Simulation summary

* CoNi7B4 (Amm2), ε_[001] = +1%, uniaxial: GGA-PBEsol cell length a 6.932 angstrom, b 4.186 angstrom, lattice parameter c 7.032 angstrom, mass per unit volume 8.350 g/cm³, nearest-neighbor distance averaged over all atoms 2.085 angstrom, minimum first-shell coordination distance d_min of Ni 2.103 angstrom
* Co9Cu5 (Amm2), biaxially strained by +2.4% in the (001) plane: GGA-PBEsol cell length a 4.114 angstrom, b 17.61 angstrom, lattice parameter c 4.249 angstrom, mass per unit volume 9.148 g/cm³, nearest-neighbor distance averaged over all atoms 2.448 angstrom, minimum first-shell coordination distance d_min of Cu 2.449 angstrom
* Sn9Si7 (P3m1), biaxially strained by -0.75% in the (0001) plane: r2SCAN meta-GGA cell length a 4.243 angstrom, lattice parameter c 28.48 angstrom, mass per unit volume 4.730 g/cm³, nearest-neighbor distance averaged over all atoms 2.574 angstrom, minimum first-shell coordination distance d_min of Si 2.348 angstrom, maximum distance from Si to its first-shell neighbors 2.632 angstrom
* Ga4Al2AsSb5 (C2), biaxially strained by -0.5% in the (001) plane: HSE06 hybrid DFT cell length a 13.50 angstrom, b 6.036 angstrom, lattice parameter c 8.602 angstrom, mass per unit volume 5.071 g/cm³, nearest-neighbor distance averaged over all atoms 2.573 angstrom, minimum first-shell coordination distance d_min of Sb 2.623 angstrom
* Zn2SnGeW2O12 (P-3): GGA-PBEsol cell length a 5.006 angstrom, lattice parameter c 8.848 angstrom, mass per unit volume 7.626 g/cm³, nearest-neighbor distance averaged over all atoms 1.933 angstrom
* ZrTiS2 (Pmma): r2SCAN meta-GGA cell length a 6.752 angstrom, b 3.338 angstrom, lattice parameter c 5.803 angstrom, mass per unit volume 5.160 g/cm³, nearest-neighbor distance averaged over all atoms 2.536 angstrom
* Sn4SO7 (R3): HSE06 hybrid DFT cell length a 7.561 angstrom, lattice parameter c 8.712 angstrom, mass per unit volume 7.148 g/cm³, nearest-neighbor distance averaged over all atoms 2.108 angstrom, minimum first-shell coordination distance d_min of S 2.380 angstrom, maximum distance from S to its first-shell neighbors 2.380 angstrom
* Ir3Cd7 (Im-3m), biaxially strained by -0.5% in the (111) plane: r2SCAN meta-GGA cell length a 9.431 angstrom, mass per unit volume 10.80 g/cm³, nearest-neighbor distance averaged over all atoms 2.753 angstrom, minimum first-shell coordination distance d_min of Ir 2.722 angstrom, maximum distance from Ir to its first-shell neighbors 2.811 angstrom, strain perpendicular to the (111) plane 0.656 %